Simulation summary

monoclinic HfO2 (space group No. 14), Rh_i center, charge +2, spin 1/2, about Ci symmetry, nucleus: O with 3 Hf at 2.04 to 2.12 Å, 4.99 Å from the atom with the most spin, mean of 2 alike / DD-PBE0 on HSE06 geometries / ¹⁷O isotropic hyperfine coupling constant: -0.95 MHz / ¹⁷O anisotropic hfi parameter (A∥ − a)/2: -0.62 MHz / ¹⁷O NQCC: -0.76 MHz / N↑ − N↓ in the atom's Voronoi cell: 0.003 electrons
alpha-Al2O3, C_O–Hf_Al complex, charge 0, spin 1/2, about C1 symmetry, nucleus: O with 3 Al at 1.84 to 1.99 Å and 1 Hf at 2.06 Å, 4.05 Å from the atom with the most spin / PBEsol on HSE06 geometries / ¹⁷O isotropic hyperfine coupling constant: -15.8 MHz / ¹⁷O anisotropic hfi parameter (A∥ − a)/2: -5.50 MHz / ¹⁷O NQCC: 2.09 MHz / N↑ − N↓ in the atom's Voronoi cell: 0.032 electrons